Task: estimate the r2SCAN result for Mg1 Ni1 Si1 in Pnma, #62.
Answer: a-axis lattice constant 6.350 Å, b 3.956 Å and cell parameter along the c axis 6.716 Å

Task: estimate the r2SCAN result for C2 In1 S1 Sc4 in P-6m2, #187.
Answer: a-axis lattice constant 3.398 Å and cell parameter along the c axis 13.63 Å

Task: estimate the r2SCAN result for a phosphorus dopant on an arsenic site in ordered InAs0.25Sb0.75 in P-1, #2 (1-in-4 replacement).
Answer: a-axis lattice constant 4.183 Å, b 7.310 Å, cell parameter along the c axis 7.417 Å, mean dopant–neighbour distance over the 6 closest atoms 2.785 Å and ΔV_atom/V_atom -0.461 %

Task: estimate the r2SCAN result for a rubidium dopant on a cesium site in Cl6 Cs2 Ru1 in Fm-3m, #225 (1-in-8 replacement).
Answer: a-axis lattice constant 10.28 Å, mean dopant–neighbour distance over the 12 closest atoms 3.606 Å and ΔV_atom/V_atom -0.219 %